First-principles data

uncovered Ru(0001) compared with a SiOCH surrogate, methylated amorphous SiO2 carrying 2.8 Si-bound CH3 and 1.4 OH per nm², initial uptake of bis(ethylcyclopentadienyl)ruthenium after the inhibitor butylphosphonic acid (100 Pa; a layer with a one-molecule gap in each cell wherever it stays, which leaves SiOCH with none), precursor partial pressure 10 Pa
functional: transition-state theory on rev-vdW-DF2//r2SCAN+rVV10 (no better than guessing on published processes)
remark: this method missed its lab check on sticking probabilities; first steps on ideal surfaces, not a film's selectivity; one patch of a glass that a learned potential made; the slab may have a lower form; this approach missed its lab check on selectivity; uptake on Ru(0001) is rough; uptake on SiOCH may be too high
lg of the substrate-to-substrate uptake rate ratio, Ru(0001) divided by SiOCH, T = 250 °C: -1.3